Simulation summary

crystal & space group & case & theory & remark & result \\
\hline
La-Ni-Zn-Sn compound LaNiZnSn$_{2}$ & P4/nmm & - & DFT-r2SCAN & - & ħω_p 4.1 eV; RMS Fermi speed 0.62 ×10⁶ m/s; density of states at the Fermi level for both spins 0.36 per eV per atom; λ$_{e}$-ph 0.33; transport EPC parameter 0.31; phonon energy ħω where cumulative λ$_{tr}$(ω) reaches λ$_{tr}$/2 11 meV \\
Co-In compound CoIn$_{3}$ & P4$_{2}$/mnm & at 300 K & DFT-r2SCAN & metallic, and in good metals electrons carry most of the heat; the lattice part leaves out scattering by electrons, so may be too high & Wiedemann–Franz electronic thermal conductivity at 300 K 17 W m-1 K-1; κ$_{ph}$ ∥ a 2.0 W m-1 K-1; lattice thermal conductivity along [010] 2.0 W m-1 K-1; LTC along the c-axis 1.6 W m-1 K-1 \\
stannite-type Cu$_{2}$HgSiTe$_{4}$ & - & - & r²SCAN with spin–orbit coupling & The undoped crystal's own electrons and holes change the coefficient by 10 μV/K or more up to 10¹⁸ per cm³ at 300 K, up to 10¹⁹ at 600 K and up to 10²⁰ at 900 K, and the second set's often at heavier doping and lower temperature too. Those values, of which some even have their sign reversed, hang on the gap, and on giving electrons and holes the same relaxation time. r2SCAN usually makes a gap too narrow. HSE06 gives these bands a gap of 0.65 eV & undoped thermopower S at 300 K with relaxation time inversely proportional to the DOS -276 uV/K; undoped thermopower S at 600 K with relaxation time inversely proportional to the DOS -178 uV/K; undoped thermopower S at 900 K with relaxation time inversely proportional to the DOS -142 uV/K \\
strontium lanthanum iron oxide Sr$_{2}$LaFe$_{3}$O$_{9}$ & P-3m1 & - & r²SCAN+U & - & heat of formation -2.44 eV atom⁻¹ \\
kesterite silver zinc tin sulfide & - & - & DFT-r2SCAN & - & powder d$_{eff}$ 22.9 pm/V; maximum SHG coefficient d for parallel pump and harmonic polarizations 31.3 pm/V; Miller δ 0.120 pm/V \\
C$_{14}$H$_{24}$FeKN$_{8}$ & I4/m & - & r²SCAN+rVV10 and HSE06 & - & maximum polar-mode LO frequency ω$_{LO}$ 3196 cm^-1 \\
copper cobalt gallium selenide CuCo$_{4}$GaSe$_{8}$ & F-43m & at 600 K & DFT-r2SCAN & - & lattice contribution to the thermal conductivity 5.5 W m-1 K-1; k$_{L}$ (no isotope scattering) 5.5 W m-1 K-1; κ$_{L}$ at 100 nm grain size 3.5 W m-1 K-1; phonon thermal diffusivity D$_{ph}$ 2.5 mm²/s; volumetric specific heat at constant volume 2.22 MJ/(m³ K); heat-capacity-weighted anharmonic linewidth (% of frequency) 1.5 \\
thorium ruthenium silicide ThRu$_{2}$Si$_{2}$ & I4/mmm & - & DFT-r2SCAN & - & centroid of the Th-projected phonon DOS 84 cm^-1; centroid of the Ru-projected phonon DOS 191 cm^-1; centroid of the Si-projected phonon DOS 336 cm^-1 \\
VB$_{2}$O$_{4}$ & C2/c & - & r²SCAN+U & - & mass-specific isochoric heat capacity at 298 K 0.679 J/(g K) \\
barium terbium sulfide BaTb$_{2}$S$_{4}$ & Pnma & - & r²SCAN+rVV10 & - & mean on-site force constant Φ$_{ii}$ of Ba 78 N/m; mean on-site force constant Φ$_{ii}$ of Tb 137 N/m; mean on-site force constant Φ$_{ii}$ of S 101 N/m \\
Li-Sn compound Li$_{7}$Sn$_{2}$ & Cmmm & positive charge carriers (holes) & HSE06 with spin–orbit coupling & - & Seebeck coefficient at 300 K and a carrier concentration of 1e+18 cm⁻³ -8 uV/K; Seebeck coefficient at 300 K and a carrier concentration of 1e+19 cm⁻³ -8 uV/K; Seebeck coefficient at 300 K and a carrier concentration of 1e+20 cm⁻³ -8 uV/K; Seebeck coefficient at 300 K and a carrier concentration of 1e+21 cm⁻³ 0 uV/K \\
PrBS3 & Pna21 & at 600 K & DFT-r2SCAN & - & κ$_{ph}$ ∥ a 0.68 W m-1 K-1; lattice thermal conductivity along [010] 0.74 W m-1 K-1; LTC along the c-axis 1.1 W m-1 K-1 \\
Y2ScIn3Te6 & C2/m & electrons & r²SCAN with spin–orbit coupling & The undoped crystal's own electrons and holes change the coefficient by 10 μV/K or more up to 10²⁰ per cm³ at 300 K, up to 10²¹ at 600 K and up to 10²¹ at 900 K, and the second set's often at heavier doping and lower temperature too. Those values hang on the overlap, and on giving electrons and holes the same relaxation time. r2SCAN can close a real gap. HSE06 gives these bands no gap & Seebeck coefficient at 900 K and a carrier concentration of 1e+18 cm⁻³ 2 uV/K; Seebeck coefficient at 900 K and a carrier concentration of 1e+19 cm⁻³ -3 uV/K; Seebeck coefficient at 900 K and a carrier concentration of 1e+20 cm⁻³ -41 uV/K; Seebeck coefficient at 900 K and a carrier concentration of 1e+21 cm⁻³ -104 uV/K \\
magnesium nickel iron oxide Mg$_{30}$NiFeO$_{32}$ & P4/mmm & at 600 K & r²SCAN+U & - & lattice thermal conductivity along the a axis within a single 100 nm grain 8.8 W m-1 K-1; b-axis κ$_{ph}$ within one 100 nm crystallite 8.8 W m-1 K-1; intragranular κ$_{lat}$ along the c axis (grain size 100 nm) 9.2 W m-1 K-1 \\
CsAlO$_{2}$ (cesium aluminate) & Fd-3m & CB electrons & r²SCAN with spin–orbit coupling & - & Seebeck coefficient at 600 K and a carrier concentration of 1e+18 cm⁻³ -478 uV/K; Seebeck coefficient at 600 K and a carrier concentration of 1e+19 cm⁻³ -288 uV/K; Seebeck coefficient at 600 K and a carrier concentration of 1e+20 cm⁻³ -166 uV/K; Seebeck coefficient at 600 K and a carrier concentration of 1e+21 cm⁻³ -135 uV/K \\
WO2Cl2 & Pmc21 & - & r²SCAN+rVV10 and r²SCAN & - & electron Fröhlich parameter α$_{e}$ 1.85; e⁻ polaron binding energy 118 meV; hole Fröhlich parameter α$_{h}$ 2.88; hole polaron stabilization energy 193 meV; polaron-renormalized hole effective mass 4.4 m_e; average ħω_LO 64 meV \\
BiScS3 & R3c & holes & r²SCAN with spin–orbit coupling & The undoped crystal's own electrons and holes change the coefficient by 10 μV/K or more up to 10¹⁸ per cm³ at 900 K, and the second set's often at heavier doping and lower temperature too. Those values hang on the gap, and on giving electrons and holes the same relaxation time. r2SCAN usually makes a gap too narrow. HSE06 gives these bands a gap of 1.61 eV & maximum PF/τ at 300 K 14 ×10¹⁰ W/(m K² s); maximum PF/τ at 600 K 28 ×10¹⁰ W/(m K² s); maximum PF/τ at 900 K 42 ×10¹⁰ W/(m K² s) \\
lanthanum rhodium gallium germanide La$_{2}$Rh$_{4}$GaGe$_{3}$ & P-4m2 & - & DFT-r2SCAN & - & resistivity at 300 K with current parallel to a 57 μΩ·cm; resistivity ρ$_{c}$ at T = 300 K 230 μΩ·cm \\
TlAlSiO$_{4}$ & Pnma & CB electrons & r²SCAN with spin–orbit coupling & - & Seebeck coefficient at 900 K and a carrier concentration of 1e+18 cm⁻³ -565 uV/K; Seebeck coefficient at 900 K and a carrier concentration of 1e+19 cm⁻³ -368 uV/K; Seebeck coefficient at 900 K and a carrier concentration of 1e+20 cm⁻³ -182 uV/K \\
BaGeB$_{2}$S$_{6}$ & P1 & at 300 K & DFT-r2SCAN & - & cubic anharmonic force as a percentage of the harmonic force at classical thermal displacements 14; 4ph percentage of the scattering rate of heat-carrying modes 5; tunnelling contribution as a percentage of thermal conductivity 3 \\
MgSe2O7 & P-1 & - & DFT-r2SCAN & - & vibrational free energy F$_{vib}$ at T = 50 K 77 meV/atom; vibrational free energy F$_{vib}$ at T = 100 K 75 meV/atom; vibrational free energy F$_{vib}$ at T = 200 K 65 meV/atom; vibrational free energy F$_{vib}$ at T = 298 K 48 meV/atom; vibrational free energy F$_{vib}$ at T = 600 K -39 meV/atom; vibrational free energy F$_{vib}$ at T = 1000 K -207 meV/atom \\
thallium calcium oxide Tl$_{2}$CaO$_{2}$ & R-3m & - & r²SCAN+rVV10 & - & high-frequency edge of the phonon DOS 505 cm^-1; highest LO phonon frequency at Γ 504 cm^-1; arithmetic mean of the phonon frequencies 195 cm^-1; Debye characteristic temperature from the first moment of the phonon spectrum 375 K; largest frequency gap in the phonon band structure 0 cm^-1; zero-point vibrational energy 36.3 meV/atom \\
NaO$_{3}$ (sodium ozonide) & Imm2 & - & r²SCAN and HSE06 & - & elastic stiffness C11 35.4 GPa; elastic stiffness C12 27.2 GPa; elastic stiffness C13 17.3 GPa; elastic stiffness C22 88.9 GPa; elastic stiffness C23 21.9 GPa; elastic stiffness C33 36.5 GPa \\
potassium gold germanide K$_{3}$AuGe$_{4}$ & Pmmn & - & HSE06 with spin–orbit coupling & - & intrinsic carrier concentration at 600 K 2.2e+15 cm^-3; intrinsic carrier concentration at 900 K 1.6e+17 cm^-3 \\